Relaxed structures from a DFT study of a free-standing 0.93 nm diameter [111] nanowire of Al3Sc (Pm-3m); 28 atoms per repeat

They can include metastable forms, forms that only their symmetry keeps from distorting, and reference structures, such as a clean host or a free molecule. Many lattices were held, and may come from another functional.

A wire (21 Al and 7 Sc atoms, spin-polarized), relaxed in r2SCAN:
28
Lattice="7.0782 0 0 0 20.2 0 0 -10.1 17.4937" pbc="T F F"
Sc 2.354 3.794 5.244
Al 7.03 5.36 5.316
Al 4.74 2.28 5.361
Sc 4.709 7.01 5.353
Al 0.02 2.78 6.632
Al 2.302 6.263 6.647
Al 4.684 4.585 6.728
Al 2.396 1.428 6.78
Al 7.03 7.866 6.763
Al 2.389 3.82 8.139
Al 4.684 7.031 8.14
Sc 2.354 8.712 8.084
Sc 4.769 2.045 8.184
Sc 7.046 5.36 8.21
Al 2.337 1.4 9.461
Al 4.681 4.595 9.536
Al 2.389 6.191 9.509
Al 4.74 9.367 9.453
Al 0.02 2.821 9.647
Al 0.02 8.017 9.655
Al 2.396 8.564 10.901
Al 4.741 2.227 10.994
Sc 2.339 3.737 11.021
Al 0.02 5.385 11.127
Sc 4.769 7.04 11.068
Al 4.741 4.515 12.315
Al 2.337 6.256 12.265
Al 7.057 2.951 12.382
